Computed values

Compound & Symmetry & System & Functional & Remark & Result \\
\hline
CoSi2 & Fm-3m & free-standing 0.61 nm thick (111) film, 6 atomic layers, both faces Si-terminated and cut 0.77 Å above the next Co layer, with 8.2 H atoms/nm² adsorbed in an ordered layer on the top face & r2SCAN meta-GGA & not checked against measurements & adsorption energy per H atom relative to ½ H$_{2}$ (negative = bound, no ZPE) -0.40 eV \\
ferroelectric o-phase (Pca21) Hf$_{0.5}$Zr$_{0.5}$O$_{2}$ (001) layer between two grounded Ti-terminated TiN (111) contacts & - & 8 cation planes thick, ordered alloy, at -2% biaxial strain, rock-salt TiN strained to fit the film, abrupt single-domain model, polarization counted from cubic fluorite, at the interface that the polarization points toward & r2SCAN+rVV10 & not checked against measurements; the film reconstructed here & area-normalised count of contacts from film oxygen to electrode titanium 21.0 per nm²; d$_{min}$(O_film–Ti_electrode) 2.01 Å; average contact length d$_{avg}$ from oxygen in the film to titanium in the electrode 2.13 Å; area-normalised count of contacts from film zirconium to electrode titanium 14.5 per nm²; d$_{min}$(Zr_film–Ti_electrode) 2.87 Å; average contact length d$_{avg}$ from zirconium in the film to titanium in the electrode 3.30 Å \\
polar orthorhombic (Pca21) HfO2 with Ti on 25% of the cation sites & - & stress-free, one quasi-random Hf24Ti8O64 cell, single domain, axis 1 the long one and 3 along the polarization as counted from fluorite & DFT-LDA & not checked against measurements & stiffness coefficient C11 376 GPa; stiffness coefficient C22 405 GPa; stiffness coefficient C33 394 GPa; stiffness coefficient C23 132 GPa; stiffness coefficient C13 108 GPa; stiffness coefficient C12 143 GPa \\
HCOOH adsorbed on Cu(111) & - & - & rev-vdW-DF2 & this method missed its lab check & adsorption energy, with more negative values meaning stronger binding -0.42 eV; formation energy relative to H$_{2}$O(g), CH$_{4}$(g) and H$_{2}$(g) 1.54 eV \\
N-substituted 3C-SiC (F-43m, 0.926% of the Si sublattice, dopant concentration 4.5×10²⁰ cm⁻³) & - & periodic array of neutral dopants, at the undoped r2SCAN lattice, a competing form, site symmetry -43m & r2SCAN meta-GGA & not checked against measurements & total energy relative to the favored structure with 3m site symmetry 0.41 eV; average bond length around N 1.710 Å; distance of N from the ideal lattice position 0.00 Å \\
electron ionization of gaseous Ir(CO)(NH$_{3}$) with neutral loss of Ir(NH$_{3}$) to leave CO⁺ and 2 free electrons & - & - & PBE0-D3(BJ)//ωB97X-D3(BJ) & not checked against measurements & thermochemical reaction threshold ΔE(0 K) 17.65 eV \\
ordered Hf$_{0.5}$Zr$_{0.5}$O$_{2}$ & Pc, monoclinic & N$_\text{i}$ defect, polar orthorhombic phase, Hf and Zr in alternate (001) planes, charge +2, spin 1/2, about C1 symmetry, nucleus: Hf with 7 O at 2.07 to 2.30 Å, 3.09 Å from the atom with the most spin & PBEsol on HSE06 geometries & - & atomic spin population (Voronoi partitioning) 0.013 electrons \\
amorphous HfO2 with 6.7 OH per nm² & - & reaction [C4H9S]* + HfCp2Cl2 → Cl* + [C4H9S]Hf(C5H5)2Cl (HfCp2Cl2 = dichlorobis(cyclopentadienyl)hafnium) at a full inhibitor layer of butanethiol (bound by BuSH + OH* → C4H9S* + H2O; 3.3 per nm²), less one molecule per cell,, 1.19 nm² cell & rev-vdW-DF2//r2SCAN+rVV10 & not checked against measurements; in the adsorbed product the ligand only bridges to the surface; one patch of a glass that a learned potential made & reaction energy from the separated reactants to the adsorbed products -0.15 eV \\
SiH$_{2}$Cl$_{2}$ + HCl → SiHCl$_{3}$ + H$_{2}$ protolysis transition state in the gas phase & - & S = 0 pathway & ωB97X-D3(BJ) & - & interatomic distance of the nascent H-H bond 0.93 Å; H-H Mayer bond order (forming bond) 0.43 \\
bixbyite Y$_{2}$O$_{3}$ & - & vanadium substitutional on Y, at the 24d position, 6 × O at ⟨d⟩ = 2.28 Å, all Δμ = 0 relative to the elements & rev-vdW-DF2 with HSE06 band edges & not checked against measurements & formation energy for E$_{F}$ in the middle of the band gap 4.07 eV; equilibrium charge state for a mid-gap Fermi level 1 e \\
Si0.5Ge0.5(100)-(2×1), with one H on each dimer atom, then modified (H replaced by F: 1.6 per nm²) & - & recoil ejection of F from the surface, T = 0 K, cell area A = 1.22 nm², outward recoil ⊥ surface, outermost F bound to 1 surface Si & r2SCAN molecular dynamics & not checked against measurements; from the kinematics of one elastic head-on hit from behind, so not a sputtering threshold & He ion energy at which the maximum energy transfer equals the threshold recoil energy 11.6 eV; Ne ion energy at which the maximum energy transfer equals the threshold recoil energy 6.65 eV; Ar ion energy at which the maximum energy transfer equals the threshold recoil energy 7.61 eV; Kr ion energy at which the maximum energy transfer equals the threshold recoil energy 11.0 eV; Xe ion energy at which the maximum energy transfer equals the threshold recoil energy 15.0 eV; minimum electron kinetic energy needed to reach the recoil threshold 54.6 keV \\
Co(SiF$_{3}$)(CO)$_{4}$(cr) & - & molecular crystal, space group Cmce, 4 formula units per primitive cell & PBE0-D4//rev-vdW-DF2 & the same calculation in rev-vdW-DF2 missed its lab check on differences between like compounds; melting and decomposition are ignored; this method overstates metal-organics' vapor pressures, on average over tenfold & base-10 logarithm of the vapor pressure in Pa at -75 °C -2.4; base-10 logarithm of the vapor pressure in Pa at -25 °C 1.2; base-10 logarithm of the vapor pressure in Pa at 25 °C 3.5; T$_{sub}$ at a vapor pressure of 1 Torr 267 K \\
CHC* dissociation to C2* and H* on NiSi(010) with mixed Ni/Si termination (indexed with b < a < c) & - & - & harmonic transition-state theory on r2SCAN+rVV10//rev-vdW-DF2 & the same calculation in rev-vdW-DF2 missed its lab check on barriers; the surface itself rearranges & log10 of the forward rate coefficient in s⁻¹ at 200 °C 4.2; log10 of the forward rate coefficient in s⁻¹ at 300 °C 5.9; log10 of the forward rate coefficient in s⁻¹ at 400 °C 7.0; log₁₀(k_−1/s⁻¹), reverse step, per site with θ = 1 for each reacting adsorbate, T = 300 °C 6.2 \\
organosilicate glass (SiCOH) with 25% of its bridges as Si-CH$_{2}$-Si (Si$_{32}$C$_{16}$O$_{48}$H$_{32}$ model) & - & one CH4 molecule, passing through a ring of 8 Si, 3 C and 5 O at one cell's bottleneck, centered 1.76 Å from the nearest atom of the glass before gas insertion, closest approach H to H 1.90 Å & r2SCAN+rVV10 & the glass is a bond-switching model & hop length d over the migration barrier 4.0 Å; maximum net host-atom displacement Δr$_{max}$ for the jump 1.9 Å; E$_{TS}$ − E(shallower site) for that single hop at coarser settings 0.05 eV; activation energy for that single hop out of the deeper well (coarser computational settings) 1.02 eV \\
rutile TiO$_{2}$ supercell (8 formula units) with 6 Zr substituting for Ti & - & one SQS supercell relaxed to zero stress, Cm symmetry & r2SCAN+rVV10 & not checked against measurements & effective coordination number (ECN) of zirconium 6; maximum Zr displacement from the ideal position 0.09 Å; maximum O displacement from the ideal position 0.14 Å \\
tetragonal (P4mm) BaTiO$_{3}$(001) sandwiched between RuO$_{2}$-terminated SrRuO$_{3}$(001) electrodes under short-circuit conditions & - & 9 cation planes thick, ending in BaO, cubic perovskite SrRuO3 strained to fit the film, abrupt single-domain model, polarity named as it started, planes counted from the interface that the polarization points away from & r2SCAN+rVV10 & not checked against measurements; the film lost most of its polarization as it relaxed & LDOS at E$_{F}$ (cation plane 7) 0.00093 per eV per cation; LDOS at E$_{F}$ (cation plane 8) 0.038 per eV per cation; LDOS at E$_{F}$ (cation plane 9) 0.024 per eV per cation \\
dissociation of adsorbed NH$_{3}$ into adsorbed NH$_{2}$ and an adsorbed H atom on Si-terminated IrSi(011) (axes b < a < c) & - & - & r2SCAN+rVV10//rev-vdW-DF2 & not checked against measurements & surface reaction energy ΔE, each adsorbate in its own cell -0.11 eV \\
zinc-blende GaAs & - & Cd$_\text{Ga}$ defect & DD-RSH-CAM & this method missed its lab check & q$_{max}$ (stable charge states) 0.00 e; lowest stable net charge -1 e \\
gas-phase reaction Si(OMe)4 + HF → SiF(OMe)3 + MeOH & - & - & CCSD(T)//PBE0-D3(BJ) & not checked against measurements; the barrier from the reactants' complex may be much higher & Δ‡H (one step, 298 K, from separated reactants) 60.3 kJ/mol \\
gas-phase dissociative electron attachment e⁻ + Sb(iPr)Cl2 → SbCl2⁻ + iPr & - & - & PBE0-D3(BJ)//ωB97X-D3(BJ) & not checked against measurements; a ground state's spin is unsure & thermochemical reaction threshold ΔE(0 K) 0.41 eV \\
gas-phase reaction Hdmap → CH3N(CH2)CH3 + CH3CHOH & - & Hdmap: 1-dimethylamino-2-propanol & ωB97M-V//PBE0-D3(BJ) & not checked against measurements & enthalpy of reaction at 298 K 329.6 kJ/mol \\
melt-quenched amorphous InGaZnO$_{4}$ (quench rate 270 K/ps) & - & In atom (bonded to 5 O; to 6 O without the defect; 3.61 Å from the defect) at interstitial H (charge -1; as a hydroxyl; nearest metals Zn at 2.4 Å, Ga at 2.4 Å, Ga at 2.5 Å, In at 2.7 Å and Zn at 2.7 Å) & LAK on r2SCAN geometries & such values missed their lab check, which had only other elements; a learned potential made the glass; the structure isn't a minimum in HSE06; it may ionize in a larger cell; metals trap two of the electrons, and in HSE06 such forms are almost never as stable as charge +1; the sign means little, as η is near 1 & ¹¹⁵In quadrupolar coupling constant C_Q 245 MHz \\
Ag at the coincidence interface of Cu(111) with C-terminated 3C-SiC(-1-1-1) & - & substituting on the most compressed Cu site, one solute atom per 0.72 nm², matched at 13:9 surface cells, rotated by 13.9°, SiC strained by -1.4% and -1.4% & r2SCAN meta-GGA & not checked against measurements; an idealized interface, with no sites tried inside the SiC & segregation energy from substitutional solution in bulk copper (negative when the solute is bound) 0.15 eV \\
surface step SiO(ads) → O(ads) + Si(ads) on NiSi$_{2}$(111) with Si termination & - & - & harmonic transition-state theory on rev-vdW-DF2 & this method missed its lab check on barriers & log10 of the forward rate coefficient in s⁻¹ at 200 °C -3.6; log10 of the forward rate coefficient in s⁻¹ at 300 °C -0.6; log10 of the forward rate coefficient in s⁻¹ at 400 °C 1.5; log₁₀(k_−1/s⁻¹), reverse step, per site with θ = 1 for each reacting adsorbate, T = 300 °C 7.9; log₁₀ of the surface reaction probability per collision from the gas phase at 300 °C 0.0 \\
bare tungsten(110) & - & reaction [C2H5O]* + Mo(CO)6 → [C2H5O]Mo(CO)5* + CO at a full inhibitor layer of ethanol (bound by EtOH → C2H5O* + ½ H2; 6.7 per nm²), 1.48 nm² slab cell, gas phase at 10 Pa & transition-state theory on r2SCAN+rVV10 & not checked against measurements; from a constrained structure, not a true saddle; the final products' energy is unknown; with estimated vibrations & log10(net TOF / s⁻¹) at 150 °C, without competing reactions -54.2; log10(net TOF / s⁻¹) at 250 °C, without competing reactions -44.3; log10(net TOF / s⁻¹) at 350 °C, without competing reactions -37.6 \\
rock-salt TiC & Fm-3m & r2SCAN structure & LAK + Boltzmann transport with a constant mean free path & not checked against measurements & three-axis-averaged transverse orbital Δρ/ρ(0) at Bℓ = 100 T nm (ℓ the mean free path) 1.0 %; three-axis-averaged transverse orbital Δρ/ρ(0) at Bℓ = 1000 T nm (ℓ the mean free path) 50 %; orbital LMR at B × MFP = 100 T nm (mean of three axes) 0.088 %; orbital LMR at B × MFP = 1000 T nm (mean of three axes) 1.7 % \\
polar orthorhombic HfO$_{2}$ (space group 29) with cation-site Al at 18.8% and compensating O vacancies on 4.69% of the O sublattice & - & fully relaxed, one Hf$_{26}$Al$_{6}$O$_{61}$ special quasirandom structure (SQS), single-domain, x_1 along the long axis and x_3 along P, with P referenced to fluorite & r2SCAN+rVV10 & not checked against measurements; the polar phase is strongly distorted & effective piezoelectric coefficient d33,f of a clamped film along c -14.30 pm/V \\
CaCu$_{5}$ & P6/mmm, hexagonal & - & RPBE + Boltzmann transport & the same calculation in r2SCAN missed its lab check & electron-phonon resistivity at 295 K along [100] 7.78 micro-ohm cm; c-axis phonon-limited resistivity at 295 K 3.74 micro-ohm cm; phonon-limited electrical resistivity at 295 K, averaged over directions 5.72 micro-ohm cm \\
Cr adatom on free-standing 1L 1H-MoSe$_{2}$ with one V_Mo point defect & - & - & RPBE on r2SCAN+rVV10 geometries & the same calculation in r2SCAN+rVV10 missed its lab check & E$_{ads}$ at the most favorable site, referenced to the isolated atom, positive for binding 8.59 eV; lowest-energy-site energy with respect to an adatom on the pristine monolayer -7.95 eV \\
amorphous ternary oxide containing gallium and zinc in a mole ratio of 1 to 5 & - & O atom (bonded to 1 Ga and 2 Zn; 3.72 Å from the defect) at interstitial H (charge -1; as H on metal; nearest metals Zn at 1.6 Å, Zn at 1.7 Å, Zn at 3.2 Å, Zn at 3.2 Å and Zn at 3.2 Å) & LAK on r2SCAN geometries & such values missed their lab check; a learned potential made the glass; usually not the lowest form at this charge; the sign means little, as η is near 1 & ¹⁷O quadrupole coupling C_Q (eQV_zz/h) -4.43 MHz \\
P_ad on IrAl(110) (mixed Al/Ir termination) & - & P areal density 2.0 nm⁻², minimum-energy site & rev-vdW-DF2 & this method missed its lab check on pure metals & reaction energy ΔE of PH$_{3}$(g) → P(ads) + 3/2 H$_{2}$(g) (ΔE < 0 exothermic) -1.11 eV \\
the gas-phase dissociation MoSCl2⁻ → MoCl2 + S⁻ & - & - & ωB97M-V//ωB97X-D3(BJ) & not checked against measurements; unsure, as CCSD(T) disagrees & ΔE of dissociation at 0 K 4.86 eV \\